| Compound | Symmetry | System | Method | WF [eV] |
|---|---|---|---|---|
| Cu4 Ni1 | - | (001)-oriented slab, ~11 Å slab cut parallel to {311} of the cubic parent structure, with Ag occupying the outermost Cu sites | BLYP | 3.77 |
| FeB-type TiSi | Pnma | (001) surface, 7.5 Å film | DFT-PBE | 4.07 |